Computed values

compound, system, theory, remark, result
dissociation of adsorbed CHCHCCHCHCC into adsorbed CHCHCCHCH and C2 on the Al-terminated NiAl(100) surface, -, r2SCAN+rVV10//rev-vdW-DF2, not checked against measurements, reaction energy with each species adsorbed separately -0.22 eV
amorphous In-Ga-Zn oxide (In:Ga:Zn = 3:2:1), "O atom (bonded to 4 In; 3.36 Å from the defect) at interstitial H (charge +1; as a hydroxyl; nearest metals In at 2.5 Å, In at 2.5 Å, In at 2.6 Å, In at 3.1 Å and Ga at 3.3 Å)", LAK on r2SCAN geometries, such values missed their lab check; a learned potential made the glass, ¹⁷O quadrupolar coupling constant C_Q 1.98 MHz